{"compound": "InGa₅TlSb₇", "space_group": "R3m, rhombohedral", "method": "HSE12s", "volume per atom [Å3/atom]": 30.8}
{"compound": "HfV₅", "space_group": "P3̄m1, trigonal", "method": "PET-MAD-S 1.6 (machine-learned potential)", "volume per atom [Å3/atom]": 14.9}
{"compound": "LaCo₄Al₃", "space_group": "R3̄m, rhombohedral", "method": "DFT (LDA)", "volume per atom [Å3/atom]": 13.7}
{"compound": "Pb₂Sn₂SSe₃", "space_group": "Pmm2, orthorhombic", "method": "PET-OMat-S (machine-learned potential)", "volume per atom [Å3/atom]": 28.4}